Simulation summary

When Lu$_2$CS (P6$_3$/mmc) (lattice fixed to that of Sc$_2$CS) is calculated with DFT-LDA, the calculated bandgap energy is 0.00 eV.